Fe₃Ge (space group No. 221), ↑↑↓ / SCAN+rVV10 / net magnetization 0.82 μ_B/atom [expt.: Fe3Ge (cubic, Pm-3m): saturation moment per atom = 1.65 μB]